r²SCAN predicts that Nb2V (space group I4/mmm) has an energy of formation of 0.0 eV per atom.
r²SCAN predicts that N$_5$Sc$_6$ (space group C2/m) has an energy of formation of -2.0 eV per atom.
r²SCAN predicts that Hf2NiGa3 (space group Cm) has an energy of formation of -0.6 eV per atom.
r²SCAN predicts that Mg3Ga2Se6 (space group C2) has an energy of formation of -1.1 eV per atom.
r²SCAN predicts that wolframite-type ScTaO4 (space group P2/c) has an energy of formation of -3.5 eV per atom.
r²SCAN predicts that IrPd$_2$ (space group Cmcm) has an energy of formation of 0.1 eV per atom.
r²SCAN gives Li2Cu3 (space group P-1) an energy of formation of 0.0 eV per atom.
r²SCAN predicts that OSc$_2$ (space group I4$_1$/amd) has an energy of formation of -2.1 eV per atom.
r²SCAN gives ZrNb7 (space group R-3m) an energy of formation of 0.0 eV per atom.
r²SCAN predicts that AlZn$_2$Zr$_2$ (space group I4/mmm) has an energy of formation of -0.4 eV per atom.
r²SCAN gives Cd5SeS4 (space group R3m) an energy of formation of -0.8 eV per atom.
r²SCAN gives Rh$_6$Si$_4$Y (space group P$\bar{6}$m2) an energy of formation of -1.0 eV per atom.